[phonons alone in r2SCAN, at 300 K] KPd2As2 (space group C2/m): mean free path of conduction electrons at 300 K with the r2SCAN meta-GGA = 5.8 nm
[phonons alone in r2SCAN, at 300 K] tetragonal ZrAs2 (space group P4/nmm): mean free path of conduction electrons at 300 K with the r2SCAN meta-GGA = 7.0 nm
[phonons alone in r2SCAN, at 300 K] rhombohedral InMg3 (space group R-3m): mean free path of conduction electrons at 300 K with the r2SCAN meta-GGA = 12.8 nm
[phonons alone in r2SCAN, at 300 K] ZrTaWTc3 (space group P3m1): mean free path of conduction electrons at 300 K with the r2SCAN meta-GGA = 32.3 nm
[phonons alone in r2SCAN, at 300 K] cubic PbMgLi2 (space group Fm-3m): mean free path of conduction electrons at 300 K with the r2SCAN meta-GGA = 10.6 nm
[phonons alone in r2SCAN, at 300 K] trigonal Ga3Ni2 (space group P-3m1): mean free path of conduction electrons at 300 K with the r2SCAN meta-GGA = 20.3 nm
[phonons alone in r2SCAN, at 300 K] Li3Pd2Pt (space group P-62m): mean free path of conduction electrons at 300 K with the r2SCAN meta-GGA = 26.9 nm
[phonons alone in r2SCAN, at 300 K] hexagonal ZrAs (space group P6_3/mmc): mean free path of conduction electrons at 300 K with the r2SCAN meta-GGA = 3.8 nm
[phonons alone in r2SCAN, at 300 K] trigonal Ba3Ge2C6H3 (space group P3m1): mean free path of conduction electrons at 300 K with the r2SCAN meta-GGA = 25.4 nm
[phonons alone in r2SCAN, at 300 K] Zr2PTe2 (space group P-3m1): mean free path of conduction electrons at 300 K with the r2SCAN meta-GGA = 4.9 nm
[phonons alone in r2SCAN, at 300 K] TiTc (space group Pm-3m): mean free path of conduction electrons at 300 K with the r2SCAN meta-GGA = 8.0 nm
[phonons alone in r2SCAN, at 300 K] tetragonal NiAcSi3 (space group I4mm): mean free path of conduction electrons at 300 K with the r2SCAN meta-GGA = 14.5 nm
[phonons alone in r2SCAN, at 300 K] YbPdH3 (space group Pm-3m): mean free path of conduction electrons at 300 K with the r2SCAN meta-GGA = 20.7 nm
[phonons alone in r2SCAN, at 300 K] orthorhombic PaThB4C2 (space group Pmm2): mean free path of conduction electrons at 300 K with the r2SCAN meta-GGA = 8.7 nm
[phonons alone in r2SCAN, at 300 K] orthorhombic OsTc2Ta2Zr (space group Cmmm): mean free path of conduction electrons at 300 K with the r2SCAN meta-GGA = 42.6 nm
[phonons alone in r2SCAN, at 300 K] Lu2PtN2 (space group I4/mmm): mean free path of conduction electrons at 300 K with the r2SCAN meta-GGA = 31.8 nm